DFT results

At the optB88-vdW level, a substitutional Sb impurity at the Si site (SbSi) in Co₇Si (space group Fm3̄m) (site fraction 1/4) (remark: doubtful) shows a net spin moment of the cell of 35 μB.